At the r2SCAN+rVV10 level, orthorhombic AsF$_{3}$ (arsenic(III) fluoride) (Pnma) shows an E$_{f}$ of -2.29 eV/atom. At the DFT (r2SCAN) level, monoclinic Zn$_{4}$In$_{2}$O$_{6}$(O$_{2}$) (P2/m) shows a theoretical density of 6.09 g/cm^3, a formation energy with respect to competing phases of 158 meV/atom and an atomisation energy per atom of 3.83 eV/atom. At the DFT (r2SCAN) level, the tetragonal ReMn$_{2}$GeC(001) surface (P4/mmm) (remark: perhaps lowered by a distortion) shows an E$_{surf}$ of 1.65 J/m^2. According to DFT (r2SCAN), monoclinic Sr$_{3}$Nb$_{2}$CS$_{4}$ (P2$_{1}$/c) has a magnetic moment per atom of 0.00 Bohr magnetons per atom. According to a learned potential, on a structure that the potential relaxed and DFT didn't, LaMnAlO4 (Pnma) has a MLIP-relaxed volume (no DFT relaxation) of 12.85 Å^3/atom, a ΔE$_{f}$ with both energy and relaxation from an ML potential instead of DFT of -3.108 eV/atom and a machine-learned force field energy above the hull of competing phases (MLFF-optimised geometry, not optimised by DFT) of 160 meV/atom. At the hybrid DFT (HSE06) level, perovskite lanthanum rhodate shows an E$_{f}$ of -2.31 eV/atom. At the DFT (r2SCAN) level, rhombohedral CrAuAl$_{2}$ (R3m) shows a volume of 16.6 Å^3/atom. At the DFT (r2SCAN) level, the monoclinic Mn$_{4}$Ge(001) surface (C2/m) shows a vacuum work function of 4.87 eV. At the DFT (r2SCAN) level, tetragonal TiV$_{2}$C (P4/nmm) shows an incompressibility of 188 GPa. According to DFT (r2SCAN), orthorhombic Cr$_{2}$N (dichromium nitride) (Pnnm) has a largest local moment of 2.12 μB, a μ_0M_s of 0.00 T, an unsigned degree of spin polarisation at E$_{F}$ of 0.00 % and an energy gain of the FM state over the most stable alternative spin configuration of -264 meV per magnetic atom. At the r2SCAN+rVV10 level, monoclinic Bi$_{2}$CuInO$_{6}$ (P2/m) shows a volume of 13.4 Å^3/atom. According to DFT (PBEsol), Ti4GaB6 (Cmmm) has a theoretical density of 5.16 g/cm^3, a formation energy with respect to competing phases of 51 meV/atom and a DOS at the Fermi level of 0.27 per eV per atom. At the r2SCAN+U level, Cu2SnO4 (I41/amd) shows a theoretical density of 6.23 g/cm^3 and a formation energy with respect to competing phases of 144 meV/atom. According to DFT (r2SCAN), tetragonal Ti$_{3}$Nb$_{2}$Mn$_{5}$ (P4/nmm) has a computed VBM–CBM gap of 0.00 eV. At the r2SCAN+rVV10 level, monoclinic TaNF$_{2}$ (P2$_{1}$/m) shows a volume of 11.9 Å^3/atom. At the DFT (r2SCAN) level, CaCoCrVSe6 (P-1) shows a volume of 21.6 Å^3/atom.